- amorphous SiO2 with a surface OH concentration of 4.1 × 10¹⁴ cm⁻², etch step (*O)2Si(OH)2 + HF(g) → (*O)SiF(OH)2 + *OH (HF breaking the Si-O back bond, with a neighbouring group of the surface as the proton's relay), at a site where one Si atom starts bonded to O at 1.60, O at 1.63, O at 1.64, O at 1.64 Å, 1.45 nm² cell: RPBE//r2SCAN+rVV10 (remark: not checked against measurements; one patch of a glass that a learned potential made; one site of one small amorphous model; the surface is metastable, as it has a lower form) reactant adsorption energy before reaction (negative means binding) -0.47 eV
- H/Si(100)-(2×1) with H-Si-Si-H dimers, etch step (*Si)2(*SiH)Si• + BCl3(g) → (*Si)2(*SiH)SiCl + BCl2(g) (the dangling bond taking Cl from BCl3), 1.18 nm² cell: r2SCAN+rVV10 (remark: not checked against measurements) E_ads of the reactant (negative if bound) -0.53 eV, ΔE (separated reactants → separated products) 0.77 eV, reaction energy ΔE_r (free reactants to adsorbed products, desorption excluded) 0.55 eV, E_des of the gaseous product 0.22 eV
- (0001) surface of β-Si3N4 covered with NH2 (6.0 nm⁻²) and NH (6.0 nm⁻²), reaction N-H* + LaCp3 → N-La(C5H5)2* + CpH (first ligand exchange), 1.50 nm² cell: r2SCAN+rVV10 (remark: not checked against measurements) E_ads before reaction (negative = bound) -1.23 eV, ΔE_rxn (separated reactants → separated products) 0.69 eV, energy of the separated products relative to the separated reactants for the best site identified 0.32 eV, energy of reaction with all products still adsorbed, relative to the isolated reactants 0.17 eV, energy required to desorb the gaseous product 0.52 eV
- clean Ge(001) 2×1, reaction H2Se(g) → SeH* + H* (dissociative adsorption) at the two atoms of one dimer (bare Ge and bare Ge), 2.56 nm² cell: rev-vdW-DF2//r2SCAN+rVV10 (remark: not checked against measurements) reactant adsorption energy (negative if bound) -0.74 eV, overall reaction energy, from the separated reactants to the product -1.58 eV